Simulation summary

When an M-phase (P21/c) Hf0.5Zr0.5O2 (-101) film with 8 layers of metal ions and vacuum on both sides (Hf and Zr in alternate planes, with 1 NH3 taken up on each face per 35 Å² cell) is calculated with r2SCAN+rVV10 (remark: not checked against measurements), the avg. NH3 Bader charge (at the surface, bound to 1 cation) is 0.05 e.